First-principles data

Q: What does CCSD(T) with a fixed core hole on r2SCAN+rVV10 geometries give for a P atom (bonded to 3 C) of gaseous trimethylphosphine (PMe3) (free gas-phase molecule)?
A: The ΔE$_{B}$(P 2p3/2) relative to P bound to 3 H in PH$_{3}$(g) is -1.15 eV.